BeF2 (Fd-3m) | an optimally tuned hybrid (PBE-based) | offset of the lowest direct gap above the band gap, calculated with the optimally tuned hybrid: 0.00 eV | tuned short-range exact-exchange mixing parameter: 50.7 % | spatial spread of the Wannier orbital on which the hybrid functional is tuned: 0.98 Å²
zircon-type cerium(IV) orthosilicate | r2SCAN+U | ρ: 5.06 g/cc | signed distance to the hull of all other phases (positive above): 18 meV/atom